When trigonal In<sub>2</sub>Cu in P-3m1, No. 164 (at 4 gigapascals) is calculated with DFT (PBEsol) (remark: without LO-TO splitting), the highest-frequency Γ mode without LO–TO splitting is 198 1/cm.
When GeSiCSn in R3m is calculated with SCAN, the mean density of states in a window of roughly ±0.2 eV centred on E<sub>F</sub> is 0.348 states/eV per atom and the average Fermi velocity is 8.604 10⁵ m/s.